Calculated properties

Calculations on Hf2TiPd2Ni2Sb4 [Pm] (under an applied pressure of 4 GPa) with DFT (PBEsol) yield a density of states N(E) averaged over approximately EF ± 0.4 eV of 0.405 states/eV per atom. Calculations on MoSi3C4 [Pmm2] (Pmm2-type ordering) with vdW-DF2 yield a density of states N(E) averaged over approximately EF ± 0.4 eV of 0.300 states/eV per atom. With r2SCAN meta-GGA, we obtain for Al5Ga3N4As4 [R3m] a density of states N(E) averaged over approximately EF ± 0.4 eV of 0.074 states/eV per atom. With HSE06 hybrid DFT, we obtain for Fe13Ge3 [Pm-3m] ((001)-plane biaxial strain: +1.5%) a density of states N(E) averaged over approximately EF ± 0.4 eV of 0.320 states/eV per atom, a spin polarization near EF of -26.32 % and a highest spin magnetic moment among all atomic sites of 3.043 Bohr magnetons. With DFT-LDA, we obtain for Co2Ge [Pnma] (no spin) a density of states N(E) averaged over approximately EF ± 0.4 eV of 1.160 states/eV per atom. With vdW-DF2, we obtain for Mn3NbZn8 [P3m1] (under an applied pressure of 10 GPa) a density of states N(E) averaged over approximately EF ± 0.4 eV of 0.624 states/eV per atom and a spin polarization near EF of -30.15 %. With r2SCAN meta-GGA, we obtain for Ir2Pd2CoNi3Si4 [Pmm2] a density of states N(E) averaged over approximately EF ± 0.4 eV of 0.506 states/eV per atom and an energy relative to the ordered Fmm2 structure of 3.504 meV/atom. Calculations on Ti3HfSSe7 [Cm] with rVV10 yield a density of states N(E) averaged over approximately EF ± 0.4 eV of 0.339 states/eV per atom. Calculations on Hf3TiS4Se4 [P-3m1] with DFT-LDA yield a density of states N(E) averaged over approximately EF ± 0.4 eV of 0.199 states/eV per atom. With DFT (PBEsol), we obtain for Mo2AsP [Pmm2] a density of states N(E) averaged over approximately EF ± 0.4 eV of 0.437 states/eV per atom. Calculations on Nb3VAu2 [P1] with DFT (PBEsol) yield a density of states N(E) averaged over approximately EF ± 0.4 eV of 0.713 states/eV per atom and an energy relative to the ordered Amm2 structure of 8.045 meV/atom. Calculations on TiTa2SnSe8 [P2/m] with BEEF-vdW yield a density of states N(E) averaged over approximately EF ± 0.4 eV of 0.407 states/eV per atom. Calculations on MnIrCoAl [F-43m] with HSE06 hybrid DFT yield a density of states N(E) averaged over approximately EF ± 0.4 eV of 0.443 states/eV per atom, a spin polarization near EF of -39.42 % and a highest spin magnetic moment among all atomic sites of 3.820 Bohr magnetons. With mTASK, we obtain for Ni2AgS4 [P2/m] (under an applied pressure of 3 GPa) a density of states N(E) averaged over approximately EF ± 0.4 eV of 0.260 states/eV per atom. Calculations on NbWC2 [Pmm2] (uniaxial strain ε = +1% along [100]) with BEEF-vdW yield a density of states N(E) averaged over approximately EF ± 0.4 eV of 0.535 states/eV per atom. With DFT-LDA, we obtain for NbWMn4 [P-3m1] (remark: doubtful: the average over energy may be far from the value at the Fermi level itself, and can even change the other way) a density of states N(E) averaged over approximately EF ± 0.4 eV of 1.402 states/eV per atom.